DFT results

Formula; Method; Remark; Electronic reaction energy [eV]; Reaction free energy with each gas at 1 bar (200 °C) [eV]; Reaction free energy with each gas at 1 bar (300 °C) [eV]; Reaction free energy with each gas at 1 bar (400 °C) [eV]
reaction MoCl5(g) + 5/2 CH3CH(CH3)OH(g) → Mo(s) + 5/2 CH3C(CH3)O(g) + 5 HCl(g); optB88-vdW//rev-vdW-DF2; this method missed its lab check, putting depositions too far uphill; 2.75; -0.61; -1.19; -1.76